formula	symmetry	method	remark	mixing enthalpy with respect to I4/mcm Fe2B and I4/mcm Co2B [meV atom⁻¹]
FeCoB	Ima2, no. 46	MS-PBEl	doubtful: it includes the strain energy of another functional's geometry	-14.64